crystal & symmetry & system & theory & remark & result \\
\hline
zinc-blende SiGe & - & vacant germanium site (VGe), ordered alloy, total magnetic moment 0 μB for q = 0 and 1 μB for q = -1 & HSE06 + one-dimensional multiphonon theory & the same atoms are lower as another defect; the spin is unsure; from an extrapolated curve; such values missed their lab check badly, and real capture can be far faster & electron-capture cross section of the 0 charge state at 300 K, direct multiphonon process 2.1e-18 cm²; electron-capture cross section of the 0 charge state at 150 K, direct multiphonon process 2.7e-20 cm²; electron-capture cross section of the 0 charge state at 450 K, direct multiphonon process 1.4e-17 cm²; direct multiphonon electron capture coefficient at 300 K for the defect in charge state 0 4.2e-11 cm³/s; Eσ for electron capture near 300 K, initial charge state q = 0 0.14 eV \\
beta-Si3N4 & - & interstitial nitrogen (N_i), net spin moment: 0 μB for charge +1, 1 μB for charge 0 & HISS + one-dimensional multiphonon theory with HSE06 coupling & other routes probably dominate; such values missed their lab check badly, and real capture can be far faster & hole capture cross-section σp at 300 K via direct multiphonon emission, defect charge q = 0 before capture 1.2e-17 cm² \\
HfZrO4 & Pc & tungsten on the hafnium site (WHf), net spin moment: 0 μB for charge +2, 1 μB for charge +1 & DD-r2SCAN + one-dimensional multiphonon theory with HSE06 coupling & from an extrapolated curve; other routes probably dominate; such values missed their lab check badly, and real capture can be far faster & electron-capture cross section of the +2 charge state at 300 K, direct multiphonon process 6.4e-24 cm² \\
alpha-quartz SiO2 & P3221 & interstitial iridium (Ir_i), total magnetization (μB): 2 for q = +1, 1 for q = 0, metastable minimum for q = +1 & r2SCAN + one-dimensional multiphonon theory with HSE06 coupling & such values missed their lab check badly, and real capture can be far faster & hole capture cross-section σp at 300 K via direct multiphonon emission, defect charge q = 0 before capture 6.1e-20 cm² \\
α-Al2O3 & R-3c & interstitial Rh, net spin 2 μB at charge +1 and 1 μB at charge 0 & r2SCAN + one-dimensional multiphonon theory with HSE06 coupling & from an extrapolated curve; other routes probably dominate; near or past the s-wave limit, so it only shows fast capture; such values missed their lab check badly, and real capture can be far faster & electron-capture cross section of the +1 charge state at 300 K, direct multiphonon process 4.3e-13 cm² \\
monoclinic Ga2O3 & - & carbon on the oxygen site (CO), at the O site with 3 Ga neighbors (average distance 1.87 Å), spin moment 1 μB in the +1 charge state and 0 μB in the 0 charge state & HISS + one-dimensional multiphonon theory with HSE06 coupling & one charge is never the lowest (negative U); other routes probably dominate; such values missed their lab check badly, and real capture can be far faster & electron-capture cross section of the +1 charge state at 300 K, direct multiphonon process 4.8e-18 cm² \\
baddeleyite-type HfO2 & - & interstitial fluorine (F_i), total magnetization (μB): 2 for q = +1, 1 for q = 0, metastable minimum for q = +1 & DD-r2SCAN + one-dimensional multiphonon theory with HSE06 coupling & the same atoms are lower as another defect; the host also self-traps holes; from an extrapolated curve; near or past the s-wave limit, so it only shows fast capture; such values missed their lab check badly, and real capture can be far faster & hole capture cross-section σp at 300 K via direct multiphonon emission, defect charge q = 0 before capture 3.8e-14 cm² \\
wurtzite GaN & P63mc & interstitial Ir, net spin 0 μB at charge +1 and 1 μB at charge 0 & HISS + one-dimensional multiphonon theory with HSE06 coupling & a lower electronic state was found; depends on where the coupling is taken; such values missed their lab check badly, and real capture can be far faster & hole capture cross-section σp at 300 K via direct multiphonon emission, defect charge q = 0 before capture 2.1e-21 cm² \\
4H-SiC & - & vacant carbon site paired with a vacant carbon site (VC–VC), C(k) and C(k) sites, total magnetization 1 μ_B (q = +1) and 0 μ_B (q = 0) & DD-r2SCAN + one-dimensional multiphonon theory with HSE06 coupling & from an extrapolated curve; other routes probably dominate; such values missed their lab check badly, and real capture can be far faster & electron-capture cross section of the +1 charge state at 300 K, direct multiphonon process 7.2e-20 cm²; hole capture cross-section σp at 300 K via direct multiphonon emission, defect charge q = 0 before capture 3.8e-22 cm² \\
InGaZnO4 & P2/m & phosphorus on the oxygen site (PO), cations ordered, O site, first shell of 2 Ga + 2 Zn with mean distance 2.03 Å, m_tot = 0 μB at q = +1 and 1 μB at q = 0, metastable (not lowest-energy) state at q = +1 & HISS + one-dimensional multiphonon theory with HSE06 coupling & one charge is never the lowest (negative U); one vibration describes it poorly; from an extrapolated curve; other routes probably dominate; such values missed their lab check badly, and real capture can be far faster & electron-capture cross section of the +1 charge state at 300 K, direct multiphonon process 9.3e-22 cm² \\
Si & - & substitutional scandium impurity (ScSi), total magnetization (μB): 0 for q = +1, 1 for q = 0, metastable minimum for q = 0 & HSE06 + one-dimensional multiphonon theory & it has rearranged away from the named sites; other routes probably dominate; such values missed their lab check badly, and real capture can be far faster & hole capture cross-section σp at 300 K via direct multiphonon emission, defect charge q = 0 before capture 4.3e-18 cm²; hole capture cross-section σp at 150 K via direct multiphonon emission, defect charge q = 0 before capture 3.6e-19 cm²; hole capture cross-section σp at 450 K via direct multiphonon emission, defect charge q = 0 before capture 2.2e-17 cm²; direct multiphonon hole capture coefficient at 300 K for the defect in charge state 0 6.6e-11 cm³/s; thermal activation energy of σp near 300 K, hole capture by the defect in charge state 0 0.11 eV \\
CuAu-I ordered InGaAs2 & - & vacant gallium site (VGa), net spin moment: 1 μB for charge -2, 0 μB for charge -3 & r2SCAN + one-dimensional multiphonon theory with HSE06 coupling & one charge would lose its carrier to a band; from an extrapolated curve; other routes probably dominate; such values missed their lab check badly, and real capture can be far faster & hole capture cross-section σp at 300 K via direct multiphonon emission, defect charge q = -3 before capture 1.8e-17 cm² \\
m-ZrO2 & - & interstitial fluorine (F_i), total magnetization (μB): 1 for q = 0, 0 for q = -1, metastable minimum for q = -1 & DD-r2SCAN + one-dimensional multiphonon theory with HSE06 coupling & such values missed their lab check badly, and real capture can be far faster & electron-capture cross section of the 0 charge state at 300 K, direct multiphonon process 8e-22 cm² \\
hafnon (HfSiO4) & - & vacant oxygen site (VO), net spin moment: 0 μB for charge 0, 1 μB for charge -1 & HISS + one-dimensional multiphonon theory with HSE06 coupling & one charge is never the lowest (negative U); the carrier changes its orbital on the way; from an extrapolated curve; near or past the s-wave limit, so it only shows fast capture; depends on where the coupling is taken; such values missed their lab check badly, and real capture can be far faster & electron-capture cross section of the 0 charge state at 300 K, direct multiphonon process 7.5e-15 cm² \\
InP & - & gold on the indium site (AuIn), net spin moment: 1 μB for charge -1, 0 μB for charge -2 & HSE06 + one-dimensional multiphonon theory & other routes probably dominate; such values missed their lab check badly, and real capture can be far faster & electron-capture cross section of the -1 charge state at 300 K, direct multiphonon process 9.8e-20 cm²; electron-capture cross section of the -1 charge state at 150 K, direct multiphonon process 2.5e-21 cm²; electron-capture cross section of the -1 charge state at 450 K, direct multiphonon process 7.4e-19 cm²; direct multiphonon electron capture coefficient at 300 K for the defect in charge state -1 4e-12 cm³/s; Eσ for electron capture near 300 K, initial charge state q = -1 0.14 eV \\
AlN & - & germanium on the aluminum site (GeAl), net spin moment: 0 μB for charge +1, 1 μB for charge 0 & DD-r2SCAN + one-dimensional multiphonon theory with HSE06 coupling & one charge is never the lowest (negative U); from an extrapolated curve; other routes probably dominate; near or past the s-wave limit, so it only shows fast capture; such values missed their lab check badly, and real capture can be far faster & electron-capture cross section of the +1 charge state at 300 K, direct multiphonon process 3.9e-13 cm² \\